1. A-La₂O₃, vanadium substitutional on lanthanum, charge +1, spin 1/2, about Cs symmetry, nucleus: V with 4 O at 1.77 to 1.86 Å, part of the defect and with the most spin: HSE06 hybrid DFT Voronoi atomic spin population ρ 0.945 electrons, site-projected net spin of s character (PAW sphere) 0.006 electrons, net p-electron spin within the atom's projector augmented-wave sphere 0.004 electrons, d contribution to the site's PAW-sphere spin magnetisation 0.928 electrons
2. amorphous 5:1:6 indium-gallium-zinc oxide, In atom (bonded to 5 O at 2.05 to 2.17 Å), melt-quench model no. 5, without defects: LAK on r2SCAN geometries (remark: such values missed their lab check, which had only other elements; a learned potential made the glass) ¹¹⁵In NMR quadrupolar coupling parameter C_Q 204 MHz
3. transition state for the gas-phase ligand-exchange reaction MoO₂Br₂ + SiCl(CH₃)₃ → MoO₂BrCl + SiBr(CH₃)₃, singlet PES: ωB97X-D3(BJ) d(Si–Br) of the forming bond 2.67 Å, Si–Br Mayer bond order (forming bond) 0.46
4. rhombohedral BaTiO3 in R3m, Er on Ba's site, with chemical potentials relative to the elements of 0 eV for Er and 0 eV for Ba: r2SCAN with HSE06 band edges (remark: the guest's 4f shell is frozen; not checked against measurements) energy of formation for net charge +1 with the electron chemical potential at the VBM -3.33 eV, defect formation energy E^f for a mid-gap Fermi level -1.35 eV
5. hydroxylated wurtzite ZnO(0001) surface at a bridging OH coverage of 5.6 nm⁻², band of the Zn-O stretch of OH bonded to Zn (one mode per cell) at the reacting site after the step O-H* + HfCl4 → O-HfCl3* + HCl, lateral cell size 1.1 nm²: r2SCAN+rVV10 (remark: not checked against measurements; the slab has an unscreened polarization field; the product may have lower forms) out-of-plane IR intensity per cell 6.7 km/mol
6. Si(100)-(2×1) with 0.5 ML OH and 0.5 ML H (one of each on every dimer, OH all on one side of the row), band of the bend of OH bonded to Si (the higher in wavenumber of 2 such; one mode per cell) at the reacting site before the step O-H* + O-MoO2Cl* → (O)2MoO2* + HCl (earlier: MoO2Cl2 binds at O-H and loses Cl as HCl), lateral cell size 1.2 nm²: r2SCAN+rVV10 (remark: not checked against measurements) out-of-plane IR intensity per cell 9.1 km/mol
7. shorted ferroelectric capacitor with P4mm PbTiO₃(001) meeting the terminal Ru plane of RuAl(001) at both interfaces, N = 16 cation planes, terminations TiO₂ (bottom) and PbO (top), RuAl electrodes, CsCl structure, in-plane lattice set by the film, sharp interfaces, single domain, P away from the top interface: LDA on r2SCAN+rVV10 geometries (remark: not checked against measurements; the electrode is strained by up to 8.0%; carriers spilled into the film in r2SCAN+rVV10, so barriers and fields reflect a pinned band edge, not the interface) out-of-plane electric field Ez inside the film (negative if antiparallel to P) -1.6 MV/cm
8. unpassivated 4H-SiC(11-20), etch step SF6(g) → 4 F (each on 1 Si) + SF2 (on 1 C) (SF6 breaking its S-F bond), lateral cell area of 1.07 nm²: rev-vdW-DF2//r2SCAN+rVV10 (remark: not checked against measurements; a spin crossing wasn't calculated; its electronic state is in doubt) energy barrier for the back reaction 9.60 eV